Within DFT (r2SCAN), a two-dimensional crystal of PbCl2 (lead dichloride) is found to have an effective mass of electrons of 0.44 m₀.
GaAlN2 (P3m1) (P3m1 order with 17% unlike pairs) was studied in MACE-MPA-0 (machine-learned potential), where its ΔE_f equals -1.00 eV per atom.
Gd2Au6Zn3 (R-3c) was studied in PBE+U, where its unit-cell parameter a equals 8.237 Å and its c equals 22.37 Å.
Mn2SSe (P-6m2) (+2% uniaxial strain along [1-100], other dimensions held) was studied in LAK, where its magnetic moment per atom equals 0.00 μB per atom.
Mg2CdWTe6 (I4/m) was studied in DFT (LDA) (remark: doubtful: it includes the strain energy of another functional's geometry), where its ΔE_f equals 0.07 eV per atom.
Within DFT (r2SCAN), Pd6GeSi2 (P-62m) (+1.5% [11-20] uniaxial strain) is found to have a unit-cell parameter a of 6.543 Å, a c of 3.492 Å, a crystal density of 9.743 g/cm^3, a mean NN distance of 2.479 Å, a minimum first-shell distance around Ge of 2.504 Å and a distance from Ge to its farthest first-shell neighbor of 2.634 Å.
Within DFT (PBEsol), WMo3 (P2/m) is found to have an electronic DOS in a window of about ±0.4 eV centered on the Fermi energy of 0.611 states/eV per atom.
Within DFT (PBEsol), Au3Cu4 (Imm2) is found to have an electronic DOS in a window of about ±0.2 eV centered on the Fermi energy of 0.271 states/eV per atom.